Computed values

formula & system & functional & interatomic separation r(F-Ga) for the 2 Ga atoms closest to F [Å] & harmonic fluorine–gallium stretch constant for the 2 closest gallium atoms [eV/Å²] & interatomic separation r(F-O) for the 6 O atoms closest to F [Å] & harmonic fluorine–oxygen stretch constant for the 6 closest oxygen atoms [eV/Å²] \\
\hline
corundum-type gallium(III) oxide & F at an interstitial site (F_i), charge -1 & GGA-PBEsol & 1.89 & 7.2 & 2.28 & 6.4 \\